crystal, case, functional, remark, result
amorphous In-Ga-Zn oxide (In:Ga:Zn = 5:1:6), "Zn atom (bonded to 4 O; 2.84 Å from the defect) at interstitial H (charge -1; as a hydroxyl; nearest metals In at 2.6 Å, In at 2.7 Å, In at 2.7 Å, Zn at 2.8 Å and Ga at 2.9 Å)", LAK on r2SCAN geometries, "such values missed their lab check; a learned potential made the glass; metals trap two of the electrons, and in HSE06 such forms are almost never as stable as charge +1; includes a lasting rearrangement of the glass; the sign means little, as η is near 1", ⁶⁷Zn quadrupole coupling C_Q (eQV_zz/h) -17.9 MHz
amorphous In-Ga-Zn oxide (In:Ga:Zn = 2:1:2), "Zn atom (bonded to 4 O at 1.93 to 2.04 Å), defect-free, quenched sample 2", r2SCAN with semicore states, such values missed their lab check; a learned potential made the glass, ⁶⁷Zn quadrupole coupling C_Q (eQV_zz/h) 15.3 MHz
amorphous InGaZnO4 with a low mass density of 4.75 g cm⁻³, "Zn atom (bonded to 4 O at 1.90 to 2.07 Å), defect-free, quenched sample 8", r2SCAN with semicore states, such values missed their lab check; a learned potential made the glass, ⁶⁷Zn quadrupole coupling C_Q (eQV_zz/h) 22.4 MHz
a-In–Ga–Zn–O with cation ratio In:Ga:Zn = 3:1:2, "Zn atom (bonded to 4 O; 3.55 Å from the defect) at an O vacancy (charge +2; the missing O was bonded to 2 In and 1 Ga; nearest metals In at 2.3 Å, In at 2.4 Å, Ga at 2.6 Å, Zn at 3.4 Å and Ga at 3.5 Å)", LAK on r2SCAN geometries, "such values missed their lab check; a learned potential made the glass; the sign means little, as η is near 1", ⁶⁷Zn quadrupole coupling C_Q (eQV_zz/h) -11.5 MHz
amorphous oxide of In and Zn in the atomic ratio 1:3, "Zn atom (bonded to 4 O; 3.37 Å from the defect) at an O vacancy (charge +2; the missing O was bonded to 1 In and 3 Zn; nearest metals Zn at 2.1 Å, In at 2.2 Å, Zn at 2.3 Å, Zn at 2.4 Å and In at 3.4 Å)", LAK on r2SCAN geometries, such values missed their lab check; a learned potential made the glass; includes a lasting rearrangement of the glass, ⁶⁷Zn quadrupole coupling C_Q (eQV_zz/h) -19.8 MHz
a-In–Ga–Zn–O with cation ratio In:Ga:Zn = 2:1:1, "Zn atom (bonded to 4 O at 1.93 to 1.99 Å), defect-free, quenched sample 1", r2SCAN, such values missed their lab check; a learned potential made the glass, ⁶⁷Zn quadrupole coupling C_Q (eQV_zz/h) 15.5 MHz; quadrupole asymmetry parameter η 0.55
a-In–Ga–Zn–O with cation ratio In:Ga:Zn = 4:2:3, "Zn atom (with a share of the trapped electrons; neighbours O at 1.95, 1.98 and 2.13 Å; nearest metal In at 2.72 Å; 1.77 Å from the defect) at an O vacancy (charge 0; the missing O was bonded to 3 In and 1 Zn; nearest metals Zn at 1.8 Å, In at 2.1 Å, In at 2.6 Å, In at 2.7 Å and Ga at 3.1 Å)", HSE06 on r2SCAN geometries, such values missed their lab check; a learned potential made the glass, ⁶⁷Zn quadrupole coupling C_Q (eQV_zz/h) 18.5 MHz; quadrupole asymmetry parameter η 0.71
a-In–Ga–Zn–O with cation ratio In:Ga:Zn = 1:3:6, "Zn atom (bonded to 4 O; to 5 O without the defect; 2.53 Å from the defect) at an O vacancy (charge 0; the missing O was bonded to 2 Ga and 2 Zn; nearest metals Ga at 1.4 Å, Ga at 1.6 Å, Zn at 2.1 Å, Zn at 2.5 Å and Zn at 3.3 Å)", HSE06 on r2SCAN geometries, such values missed their lab check; a learned potential made the glass, ⁶⁷Zn quadrupole coupling C_Q (eQV_zz/h) 39.3 MHz
amorphous oxide of Ga and Zn in the atomic ratio 1:1, "Zn atom (bonded to 4 O; to 5 O without the defect; 3.59 Å from the defect) at an O vacancy holding one H (charge +1; as H on metal; the missing O was bonded to 1 Ga and 3 Zn; nearest metals Zn at 1.7 Å, Zn at 1.8 Å, Zn at 2.6 Å, Ga at 3.2 Å and Ga at 3.2 Å)", HSE06 on r2SCAN geometries, such values missed their lab check; a learned potential made the glass; includes a lasting rearrangement of the glass, ⁶⁷Zn quadrupole coupling C_Q (eQV_zz/h) 20.3 MHz
amorphous oxide of Ga and Zn in the atomic ratio 1:5, "Zn atom (bonded to 4 O at 1.94 to 2.08 Å), defect-free, quenched sample 2", r2SCAN with semicore states, such values missed their lab check; a learned potential made the glass, ⁶⁷Zn quadrupole coupling C_Q (eQV_zz/h) 22.8 MHz
amorphous In-Ga-Zn oxide (In:Ga:Zn = 1:1:2), "Zn atom (bonded to 4 O at 1.91 to 2.08 Å), defect-free, quenched sample 4", r2SCAN, "such values missed their lab check; a learned potential made the glass; the sign means little, as η is near 1", ⁶⁷Zn quadrupole coupling C_Q (eQV_zz/h) -24.6 MHz; quadrupole asymmetry parameter η 0.93
a-In–Ga–Zn–O with cation ratio In:Ga:Zn = 2:1:3, "Zn atom (bonded to 5 O; 3.49 Å from the defect) at interstitial H (charge -1; as H on metal; nearest metals Ga at 1.6 Å, Ga at 2.0 Å, Zn at 2.6 Å, Zn at 3.1 Å and In at 3.3 Å)", r2SCAN, "such values missed their lab check; a learned potential made the glass; usually not the lowest form at this charge; the sign means little, as η is near 1", ⁶⁷Zn quadrupole coupling C_Q (eQV_zz/h) -14.8 MHz; quadrupole asymmetry parameter η 0.99
a-In–Ga–Zn–O with cation ratio In:Ga:Zn = 1:1:4, "Zn atom (bonded to 4 O; 3.60 Å from the defect) at an O vacancy (charge +2; the missing O was bonded to 2 Ga and 1 Zn; nearest metals Zn at 2.6 Å, Ga at 3.0 Å, Zn at 3.1 Å, Ga at 3.1 Å and In at 3.1 Å)", LAK on r2SCAN geometries, such values missed their lab check; a learned potential made the glass; includes a lasting rearrangement of the glass, ⁶⁷Zn quadrupole coupling C_Q (eQV_zz/h) 13.8 MHz
amorphous oxide of In and Zn in the atomic ratio 1:1, "Zn atom (bonded to 4 O; 2.61 Å from the defect) at an O vacancy holding two H (charge +2; as one H on metal and a hydroxyl; the missing O was bonded to 4 In; nearest metals In at 1.9 Å, In at 2.2 Å, In at 2.3 Å, In at 2.3 Å and Zn at 3.5 Å)", HSE06 on r2SCAN geometries, such values missed their lab check; a learned potential made the glass, ⁶⁷Zn quadrupole coupling C_Q (eQV_zz/h) -19.7 MHz
amorphous oxide of In and Zn in the atomic ratio 1:5, "Zn atom (bonded to 5 O; to 4 O without the defect; 3.49 Å from the defect) at an O vacancy holding two H (charge +2; as one H on metal and a hydroxyl; the missing O was bonded to 3 In; nearest metals In at 2.1 Å, In at 2.2 Å, In at 2.9 Å, Zn at 3.5 Å and In at 3.6 Å)", LAK on r2SCAN geometries, such values missed their lab check; a learned potential made the glass, ⁶⁷Zn quadrupole coupling C_Q (eQV_zz/h) 27.9 MHz
a-In–Ga–Zn–O with cation ratio In:Ga:Zn = 1:2:1, "Zn atom (bonded to 4 O at 1.93 to 2.35 Å), defect-free, quenched sample 1", HSE06 on r2SCAN geometries, such values missed their lab check; a learned potential made the glass, ⁶⁷Zn quadrupole coupling C_Q (eQV_zz/h) 38.5 MHz
amorphous oxide of Ga and Zn in the atomic ratio 2:1, "Zn atom (bonded to 4 O; 3.12 Å from the defect) at interstitial H (charge -1; as H on metal; nearest metals Ga at 1.6 Å, Ga at 2.1 Å, Ga at 2.9 Å, Zn at 3.1 Å and Zn at 3.2 Å)", r2SCAN, such values missed their lab check; a learned potential made the glass; usually not the lowest form at this charge; includes a lasting rearrangement of the glass, ⁶⁷Zn quadrupole coupling C_Q (eQV_zz/h) -17.9 MHz; quadrupole asymmetry parameter η 0.81
a-In–Ga–Zn–O with cation ratio In:Ga:Zn = 1:3:2, "Zn atom (bonded to 4 O; 3.70 Å from the defect) at an O vacancy holding one H (charge +1; as H on metal; the missing O was bonded to 1 In, 1 Ga and 1 Zn; nearest metals Zn at 1.7 Å, Ga at 2.0 Å, In at 2.6 Å, Ga at 3.1 Å and Ga at 3.2 Å)", LAK on r2SCAN geometries, such values missed their lab check; a learned potential made the glass, ⁶⁷Zn quadrupole coupling C_Q (eQV_zz/h) 18.3 MHz